When Cr4Ru (space group I4/m, tetragonal) (+2% biaxial strain in the (001) plane) is calculated with PET-OMAD-S (machine-learned potential), the lowest optical phonon frequency at Γ (imaginary shown as negative) is 145.2 cm^-1.
When ferroelectric orthorhombic zirconium dioxide is calculated with DFT (PBEsol), the lowest optical phonon frequency at Γ (imaginary shown as negative) is 124.3 cm^-1, the average high-frequency dielectric constant is 5.523 and the isotropically averaged refractive index n(λ → ∞) is 2.350. Measurements on ZrO2 (phase not stated) find an electronic permittivity of 4.8 (refractive index squared) and a refractive index of 2.05.
When AuAg4 (space group I4/m, tetragonal) (at 5 GPa) is calculated with EAM (force field), the lowest optical phonon frequency at Γ (imaginary shown as negative) is 101.6 cm^-1.
When MgCd4S5 (space group R3m) (-3.6% biaxial strain in the (11-20) plane) is calculated with DFT (PBEsol), the lowest optical phonon frequency at Γ (imaginary shown as negative) is 27.08 cm^-1.
When ordered AlAs0.8Sb0.2 (space group I-4m2, tetragonal) is calculated with PET-OMat-S+D3(BJ) (machine-learned potential), the lowest optical phonon frequency at Γ (imaginary shown as negative) is 56.77 cm^-1, the mean κ_lat (T = 300 K) is 32.23 W m⁻¹ K⁻¹, the lattice contribution to the thermal conductivity normal to the c axis at room temperature is 38.44 W m⁻¹ K⁻¹ and the direction-averaged lattice contribution to the thermal conductivity at room temperature with every element isotopically pure is 32.44 W m⁻¹ K⁻¹.
We ran r2SCAN meta-GGA on ordered Sn0.5Ge0.5 (space group C2/m, monoclinic) (at 2 GPa) and found that its lowest optical phonon frequency at Γ (imaginary shown as negative) is 42.50 cm^-1.
When MgAuIn (space group F-43m, cubic) is calculated with DFT-LDA, the lowest optical phonon frequency at Γ (imaginary shown as negative) is 134.3 cm^-1.
When In7P2As3Sb2 (space group R3m, rhombohedral) is calculated with r2SCAN meta-GGA, the lowest optical phonon frequency at Γ (imaginary shown as negative) is 23.59 cm^-1.
We ran DFT (PBEsol) on Cd2SnPbPAs3 (space group P1) and found that its lowest optical phonon frequency at Γ (imaginary shown as negative) is 39.96 cm^-1.
When MgCdHg2Se4 (space group P3m1, trigonal) is calculated with DFT (PBEsol), the lowest optical phonon frequency at Γ (imaginary shown as negative) is 19.90 cm^-1, the mean κ_lat (T = 300 K) is 1.380 W m⁻¹ K⁻¹, the lattice contribution to the thermal conductivity normal to the c axis at room temperature is 1.648 W m⁻¹ K⁻¹, the κL along the c axis at room temperature is 0.846 W m⁻¹ K⁻¹ and the direction-averaged lattice contribution to the thermal conductivity at room temperature with every element isotopically pure is 1.399 W m⁻¹ K⁻¹.
When BiSeBr (bismuth selenobromide) (space group P63mc, hexagonal) is calculated with rev-vdW-DF2, the lowest optical phonon frequency at Γ (imaginary shown as negative) is 19.35 cm^-1.
We ran r2SCAN meta-GGA on SrCdO2 (space group P3121, trigonal) and found that its lowest optical phonon frequency at Γ (imaginary shown as negative) is 15.98 cm^-1, its average high-frequency dielectric constant is 3.949 and its isotropically averaged refractive index n(λ → ∞) is 1.987.
When SrMgAgBi (space group F-43m, cubic) is calculated with r2SCAN meta-GGA, the lowest optical phonon frequency at Γ (imaginary shown as negative) is 56.18 cm^-1.
When Cu2Si (space group Fm-3m, cubic) is calculated with DFT (PBEsol), the lowest optical phonon frequency at Γ (imaginary shown as negative) is 169.3 cm^-1.
When TiZn2Sn (space group P4/mmm, tetragonal) is calculated with DFT-LDA, the lowest optical phonon frequency at Γ (imaginary shown as negative) is 121.0 cm^-1.
We ran r2SCAN meta-GGA on CrP2 (chromium diphosphide) (space group P-6m2, hexagonal) and found that its lowest optical phonon frequency at Γ (imaginary shown as negative) is 308.0 cm^-1.
We ran r2SCAN meta-GGA on BaHfV2O8 (space group P-3m1) and found that its lowest optical phonon frequency at Γ (imaginary shown as negative) is 23.99 cm^-1.
When Cu2SbAsS8 (space group C2) is calculated with HSE06+D3(BJ), the lowest optical phonon frequency at Γ (imaginary shown as negative) is 58.45 cm^-1.
When Cd4SnTe5 (space group I4/mmm, tetragonal) is calculated with DFT (PBEsol), the lowest optical phonon frequency at Γ (imaginary shown as negative) is 24.94 cm^-1.
When CaGe3S4 (space group Pm) (-2.4% biaxial strain in the (010) plane) is calculated with r²SCAN+rVV10 (remark: doubtful: this method may have relaxed the cell to another structure than the given one), the lowest optical phonon frequency at Γ (imaginary shown as negative) is 56.86 cm^-1.
When Ta3W2V (space group P4/mmm, tetragonal) is calculated with r2SCAN meta-GGA, the lowest optical phonon frequency at Γ (imaginary shown as negative) is 64.02 cm^-1.
We ran DFT (PBEsol) on Sc4PdNi2Cu (space group R-3m) (+1.5% shear strain between [0001] and [1-100]) and found that its lowest optical phonon frequency at Γ (imaginary shown as negative) is 73.34 cm^-1.
When MgGa2GeN4 (space group I-42m, tetragonal) is calculated with DFT (PBEsol), the lowest optical phonon frequency at Γ (imaginary shown as negative) is 200.9 cm^-1, the average high-frequency dielectric constant is 5.606, the mean κ_lat (T = 300 K) is 81.47 W m⁻¹ K⁻¹, the lattice contribution to the thermal conductivity normal to the c axis at room temperature is 81.51 W m⁻¹ K⁻¹, the κL along the c axis at room temperature is 81.40 W m⁻¹ K⁻¹ and the direction-averaged lattice contribution to the thermal conductivity at room temperature with every element isotopically pure is 88.49 W m⁻¹ K⁻¹.
We ran r2SCAN meta-GGA on RuIr2 (space group P-3m1) and found that its lowest optical phonon frequency at Γ (imaginary shown as negative) is 91.99 cm^-1.
We ran MACE-MPA-0 (machine-learned potential) on Mn2B (dimanganese boride) (space group I4/mcm, tetragonal) and found that its lowest optical phonon frequency at Γ (imaginary shown as negative) is 140.5 cm^-1.
When Zr4N (space group Cmmm, orthorhombic) is calculated with HSE06 hybrid DFT, the lowest optical phonon frequency at Γ (imaginary shown as negative) is 54.57 cm^-1.
When LaScNi4In2 (space group P-6m2, hexagonal) is calculated with PET-OMat-S (machine-learned potential), the lowest optical phonon frequency at Γ (imaginary shown as negative) is 70.21 cm^-1.
We ran r²SCAN+D3(BJ) on Zr3S5Se (space group Cm) and found that its lowest optical phonon frequency at Γ (imaginary shown as negative) is 61.29 cm^-1.
We ran HSE06 hybrid DFT on ScZr4Mg (space group Cmmm, orthorhombic) and found that its lowest optical phonon frequency at Γ (imaginary shown as negative) is 104.4 cm^-1.
We ran PET-OMat-S (machine-learned potential) on CrAs2 (chromium diarsenide) (space group C2/m, monoclinic) (+4.5% uniaxial strain along [001]) and found that its lowest optical phonon frequency at Γ (imaginary shown as negative) is 111.7 cm^-1.
When Ga2Al5P4Sb3 (space group R3m) (+4.5% biaxial strain in the (11-20) plane) is calculated with r2SCAN meta-GGA, the lowest optical phonon frequency at Γ (imaginary shown as negative) is 36.64 cm^-1.
We ran BEEF-vdW on ordered PtS1.5Te0.5 (space group P3m1, trigonal) (remark: doubtful: it relaxed to a cell whose proportions differ from the given one's by over 8%) and found that its lowest optical phonon frequency at Γ (imaginary shown as negative) is 16.02 cm^-1.